DFT results

When the band of the O-H stretch of OH bonded to two Al (the lower in wavenumber of 2 such; one mode per cell) at the reacting site before the step O-H* + SiPh(OMe)3 → O-SiPh(OMe)2* + MeOH on hydroxylated alpha-Al₂O₃ (0001) carrying 15.3 × 10¹⁴ bridging OH/cm² (1.4 nm² cell) is calculated with GGA-PBEsol (remark: such values missed their lab check in r2SCAN+rVV10), the harmonic vibrational frequency is 3674 1/cm.

We ran rev-vdW-DF2 on the band of the Si-O stretch of OH bonded to Si (mixed with the antisymmetric Si-O stretch of OH bonded to Si; the higher in wavenumber of 2 such; 3 modes per cell) at the reacting site after the step O-H* + HfCl4 → O-HfCl3* + HCl on α-quartz SiO₂(0001) with a geminal silanol density of 9.7 nm⁻² (1.4 nm² cell) (remark: such values missed their lab check in r2SCAN+rVV10; the product may have lower forms) and found that its harmonic vibrational frequency (intensity-weighted average) is 932 1/cm.

When the band of the twist of CH2 bonded to C and Si (mixed with the rock of CH3 bonded to C; the higher in wavenumber of 2 such; one mode per cell) at the reacting site after the step O-H* + Si(nPr)Cl3 → O-Si(nPr)Cl2* + HCl on HfO₂(1̄11) (monoclinic, hydroxylated, terminal OH 2.3/nm², bridging OH 2.3/nm²) (1.3 nm² cell) is calculated with rev-vdW-DF2 (remark: such values missed their lab check in r2SCAN+rVV10; the product may have lower forms), the harmonic vibrational frequency is 1201 1/cm.

When the band of the wag of NH2 bonded to Si (the higher in wavenumber of 2 such; one mode per cell) at the reacting site after the step N-H* + SiMe3(NMe2) → N-SiMe3* + HNMe2 on a-Si₃N₄ surface (4.3 NH₂ nm⁻², 4.3 NH nm⁻²) (1.2 nm² cell) is calculated with rev-vdW-DF2 (remark: such values missed their lab check in r2SCAN+rVV10; one small patch, and a learned potential made the glass; the product may have lower forms), the harmonic vibrational frequency is 728 1/cm.